Compound; Symmetry; System; Theory; Lattice thermal conductivity along the a axis within a single 100 nm grain [W/m-K]; Intragranular κ_lat along the b axis (grain size 100 nm) [W/m-K]; Lattice thermal conductivity along the c axis within a single 100 nm grain [W/m-K]
Li2BeSiO4; Pc; at 600 K; r2SCAN meta-GGA; 8.8; 7.9; 8.8
PtScTaO6 (platinum scandium tantalum oxide); P42nm, No. 102; at a temperature of 300 K; r2SCAN meta-GGA; 8.1; 8.1; 7.1